Simulation summary

## rhombohedral YAg2IO6 (R-3)
r2SCAN results
average QTAIM atomic volume of Ag: 17.6 Å3
average QTAIM atomic volume of Y: 12.2 Å3
average QTAIM atomic volume of I: 8.2 Å3
average QTAIM atomic volume of O: 12.4 Å3

## Ba2ZnGe2OS6 (P-421m)
r2SCAN results
average QTAIM atomic volume of Ba: 26.4 Å3
average QTAIM atomic volume of Zn: 13.1 Å3
average QTAIM atomic volume of Ge: 12.3 Å3
average QTAIM atomic volume of O: 16.2 Å3
average QTAIM atomic volume of S: 32.1 Å3